DFT results

We ran hybrid DFT (HSE06) on substitutional Se on the S site in freestanding 1T-ZrS2 monolayer (remark: a lower bound, as the guest's own compounds aren't counted; not checked against measurements) and found that its defect formation energy in the neutral charge state, Zr-rich limit, elemental solid Se reference is -2.35 eV and its defect formation energy in the neutral charge state, S-rich limit, elemental solid Se reference is 0.30 eV.

When Si3N4 (P63/m) (β-Si3N4-type structure, in compression along [10-10], other stresses relaxed) is calculated with DFT (PBEsol), the true compressive stress at 11% compression is 25.4 GPa, the true compressive stress at 12% compression is 24.8 GPa and the true compressive stress at 14% compression is 21.5 GPa.

We ran r²SCAN+rVV10 on polar orthorhombic (Pca21) HfO2 with Ca on 3.12% of the cation sites and compensating vacancies on 1.56% of the O sites ((001) film at +2% biaxial strain, one quasi-random Hf31CaO63 cell, uniform polarization reversal through the tetragonal structure) (remark: not checked against measurements; the tetragonal structure is no minimum here, so the path may pass by others) and found that its ΔEsw (switching barrier) is 62.6 meV per formula unit, its energy of the switched state relative to the initial state, with the dopant sites unchanged is 12.9 meV per formula unit and its Ps along c (ΔP/2) is 42.5 μC cm⁻².

When the reactant-side complex (gas-phase silylation, InF3 + Si2H6 → In(SiH3)F2 + SiH3F) (singlet spin state) is calculated with ωB97X-D3(BJ), the ΔS(298 K, 1 bar) relative to separated reactants is -134.2 J/(mol K), the internuclear distance R(In–H) of the additional bond between the two reactant fragments is 2.02 Å, the Mayer bond order (MBO) of the additional In–H bond linking the reactants is 0.23 and the Hirshfeld charge of the first reactant fragment is -0.17 e.

We ran LAK + Landauer transport on the Ir (fcc)/ZrSi2 (C49) interface in the (111)/(001) orientation (bottom-up sequence, lattice matching 17:4 (surface cells), largest strain 1.6%, in-plane rotation of close-packed rows 11° per successive crystal) (remark: the same calculation in r2SCAN missed its lab check on sharp joins of pure metals; an idealized interface; may not be converged) and found that its areal resistance is 3.62 fΩ m², its electron reflection coefficient R (mean), bottom Ir side incidence is 89.7 %, its R̄ (incident from the upper ZrSi2) is 48.1 % and its Landauer conductance per unit area is 0.1903 ×10¹⁵ S/m².

We ran DFT (PBEsol) on Al–Ti co-doped polar o-phase HfO2 (Pca2_1) with Al on 12.5% and Ti on 6.25% of cation sites, compensated by vacancies on 3.12% of O sites (σ = 0, single SQS configuration, Hf26Al4Ti2O62) (remark: the polar phase is strongly distorted) and found that its mean static dielectric constant at fixed strain is 27.9, its static dielectric tensor component ε11 at fixed strain, with 1 along the long axis a is 20.4, its static dielectric constant along b at fixed strain is 27.5 and its εc at fixed strain (static, polar axis) is 35.7.

When aqueous [Ba(C2H6O7P2)(H2O)6] (distorted capped square antiprismatic, singlet, ligand bound by 1 alcohol OH and 2 phosphoryl O, protonated at coordinated alcohol O and phosphoryl O ×2; ligand, in any protonation state: 1-hydroxyethane-1,1-diphosphonate) is calculated with ωB97M-V/SMD//B3LYP-D4 with no outer waters, the lowest Wiberg bond order from Ba to the ligand's phosphoryl O is 0.04, the highest Wiberg bond order from Ba to the ligand's phosphoryl O is 0.05, the Wiberg bond order from Ba to the ligand's alcohol OH is 0.03, the lowest Ba–H2O bond order (Wiberg) is 0.03 and the maximum barium–water bond order (Wiberg) is 0.04.

We ran PBE0-D3(BJ)//ωB97X-D3(BJ) on gaseous ZrF(NMe2)2⁻ (singlet, anion of: bis(dimethylamido)fluorozirconium) and found that its electronic energy difference (triplet minus singlet) is 0.41 eV.

When the bond scission of adsorbed CH2CH(C)O that gives CHCH(C)O* and H* on molybdenum (111) is calculated with r²SCAN+rVV10//rev-vdW-DF2 (remark: not checked against measurements), the reaction energy for separately adsorbed reactants and products is -0.41 eV.

When the reaction Cu(acac)2* → Cu(acac)* + acac* on Al-terminated θ-CuAl2(001) precovered with 10.9 O per nm² (1.83 nm² cell, acac: acetylacetonate) is calculated with harmonic transition-state theory on r²SCAN+rVV10//rev-vdW-DF2 (remark: the same calculation in rev-vdW-DF2 missed its lab check on clean surfaces' barriers; the surface itself rearranges; the layer rearranges into a lower form than its reference; an adsorbed state may be short-lived; it may split as it lands; the layer has a lower arrangement that the search missed; counts from the reactant's rearranged layer; the top may be too high, as its layer is in a higher form than the reactant's; only an estimate, as no saddle converged; further bonds break past the saddle), the log10 of the rate constant of the forward reaction in s⁻¹ at 200 °C is 9.0, the log10 of the rate constant of the forward reaction in s⁻¹ at 300 °C is 9.4 and the log10 of the rate constant of the forward reaction in s⁻¹ at 400 °C is 9.7.

We ran harmonic transition-state theory on rev-vdW-DF2 on the reaction SiH4* → SiH3* + H* on W(110) (remark: this method missed its lab check on barriers; it probably has a faster way to split) and found that its log10 of the rate constant of the forward reaction in s⁻¹ at 200 °C is 12.9, its log10 of the rate constant of the forward reaction in s⁻¹ at 300 °C is 12.9, its log10 of the rate constant of the forward reaction in s⁻¹ at 400 °C is 12.9, its log₁₀(k_−1/s⁻¹), reverse step, per site with θ = 1 for each reacting adsorbate, T = 300 °C is 9.8 and its log10 of the reactive sticking probability at 300 °C is 0.0.

We ran rev-vdW-DF2 on the reaction RuCp2* → Ru(Cp)* + (Cp)* on Ru(0001) precovered with 10.1 O per nm² (1.59 nm² surface supercell) (remark: this method missed its lab check on clean surfaces' barriers; DFT didn't follow the whole path; it binds differently on the clean surface; the clean surface's value is doubtful) and found that its TS energy shift, covered minus clean surface, gas-referenced is 1.12 eV.

When Al2LiPt (#225) (relaxed using the r2SCAN functional) is calculated with LAK + Boltzmann transport with a constant relaxation time (remark: the same calculation in r2SCAN missed its lab check on Hall coefficients for a constant mean free path), the low-field ordinary Hall constant at 295 K (positive if hole-like) is 1.79 ×10⁻¹⁰ m³/C.

When an O atom (bonded to 4 Hf at 2.06 to 2.57 Å; 4.3 Å into the monoclinic HfO2(010) from the electrode's outer plane) in a stack of monoclinic HfO2(010) between W(110) electrodes with 5.6 more O per nm² is calculated with PBEsol ΔSCF on r²SCAN geometries (remark: atoms' shifts narrowly missed their lab check; one small model of the interface; the shift's zero is unsure by a few tenths of an eV), the O 1s peak shift towards higher binding energy from the average position in monoclinic HfO2(010) at 3 to 5.5 Å from the metal surface is 0.04 eV, the initial-state part of ΔEB(O 1s) w.r.t. the mean EB of sites 3–5.5 Å from the metal in monoclinic HfO2(010) is 0.06 eV and the O 1s binding-energy shift due to final-state screening, relative to the mean line in the monoclinic HfO2(010) at distances of 3 to 5.5 Å from the metal is -0.02 eV.

When the gas-phase oxidative-addition pathway from IrH(CO)3 + H2 to IrH3(CO)3 is calculated with ωB97X-D3(BJ), the Hirshfeld charge of Ir in the first reactant is -0.10 e, the reacting H–H bond distance in reactant 2 is 0.76 Å and the Mayer bond order for the H-H bond of the second reactant that undergoes reaction is 1.00.

We ran LC-ωPBE-D3(BJ)/SMD//B3LYP-D4 on the Ge-O hydrolysis step in acidic wet etching of GeO2 (modeled by the GeCl2(OH)-OGeH3 cluster) with aqueous H3O⁺ (3 additional explicit water molecules, 1 M etchant, associative mechanism) (remark: this method missed its lab check) and found that its free energy of the product complex with respect to the isolated reactants at 25 °C is 36.0 kJ mol⁻¹.

We ran HSE06 (partly with r²SCAN force constants) + T-matrix and Boltzmann transport on Se on C's site in 3C-SiC (F-43m) (charge +2, no free-carrier scattering, 1e20 defects/cm³) (remark: the same calculation in r2SCAN missed its lab check on dopants that give free carriers; the defect's scattering is probably a little low; may not be converged in the phonon mesh) and found that its lattice thermal conductivity at 300 K with defect scattering from force-constant changes only is 363 W/mK.

We ran r²SCAN-D4//ωB97X-D3(BJ) on the gas-phase dissociative electron attachment e⁻ + AlMe2(GeH3) → AlMe(GeH3)⁻ + CH3 (remark: not checked against measurements) and found that its thermochemical threshold at 0 K is 1.86 eV.

When the gas-phase reaction WF6 → WF5 + F is calculated with a collision-limit estimate on ωB97M(2)//PBE0-D3(BJ) (remark: not checked against measurements), the upper-bound log10 k(p→∞) at 200 °C, with k in s⁻¹ is -34.9, the upper-bound log10 k(p→∞) at 300 °C, with k in s⁻¹ is -25.5 and the upper-bound log10 k(p→∞) at 400 °C, with k in s⁻¹ is -18.9.

We ran rev-vdW-DF2//r²SCAN+rVV10 on a neutral Ge atom on Ga's site in GaN (0001) face covered with adsorbed hydrogen (H coverage of 3/4 monolayer, surface supercell of 1.05 nm²) (remark: r2SCAN+rVV10 missed its lab check; the polar slab has an unscreened field; the reference has a trapped carrier, so it depends on that one's depth) and found that its segregation energy from the fifth atomic layer to the top atomic layer (a covered site) (negative if favourable) is -0.79 eV, its segregation energy from the fifth atomic layer to the top atomic layer (a threefold site) (negative if favourable) is -0.92 eV and its energy change on moving the solute from the fifth to the third atomic layer (negative if favourable) is -0.38 eV.

We ran ωB97M-V/SMD//B3LYP-D4 on the aqueous cleavage of the Si-Ge bond of Si(GeH3)(OH)2-GeH3 (a cluster model of SiGe) by two HF (3 further explicit waters, etchant at 1 mol/L, its parts already together, associative path) (remark: this method missed its lab check) and found that its G(reactant complex) − G(separated reactants) at 25 °C is 27.7 kJ mol⁻¹, its ΔG of TS1 for Si-F bond formation at 25 °C with respect to the separate reactants is 57.8 kJ mol⁻¹, its Gibbs energy change from the separated reactants to the first intermediate (adduct) at 25 °C is 47.8 kJ mol⁻¹, its Gibbs free energy change ΔG on going from the separated reactants to the second TS (Si–Ge scission) at 25 °C is 63.1 kJ mol⁻¹, its relative free energy of the bond-cleaved second intermediate bearing a new group on its center (25 °C, sum of isolated reactants set to zero) is 44.8 kJ mol⁻¹ and its TS3 Gibbs energy vs. free reactants (2 H transfers, 25 °C) is 51.3 kJ mol⁻¹.

We ran HSE06 on r²SCAN geometries on an In atom (bonded to 5 O; 2.41 Å from the defect) at interstitial H (charge -1; as a hydroxyl; nearest metals Zn at 2.2 Å, In at 2.4 Å, In at 2.6 Å, Ga at 2.7 Å and Zn at 3.2 Å) in amorphous 4:1:1 indium-gallium-zinc oxide (remark: such values missed their lab check, which had only other elements; a learned potential made the glass; the structure isn't a minimum in HSE06; metals trap two of the electrons, and in HSE06 such forms are almost never as stable as charge +1; includes a lasting rearrangement of the glass) and found that its ¹¹⁵In nuclear quadrupole coupling constant (C_Q) is 182 MHz.

We ran HSE06 + transition-state theory with a kT/h prefactor on a regular Si-O bond near the interface of nitrided SiO2 on 4H-SiC(11-20) (0.7 Å into the amorphous SiO2 from interface 1, total charge 0, reaction: Si-O + HF → Si-F + H-O) (remark: one path at one site in one model; an end point may not be fully relaxed; not checked against measurements) and found that its log10 kf (kf in s⁻¹, ZPE-corrected) at 125 °C is -0.3 and its log10 kf (kf in s⁻¹, ZPE-corrected) at 400 °C is 5.3.

We ran r²SCAN+rVV10//rev-vdW-DF2 on Si2H6 adsorbed on Rh(111) precovered with 4.0 Cl per nm² (1.01 nm² cell) (remark: the same calculation in rev-vdW-DF2 missed its lab check on clean surfaces; it may split as it lands; the slab's lower magnetic state isn't used) and found that its E_ads (negative if bound) is -0.80 eV.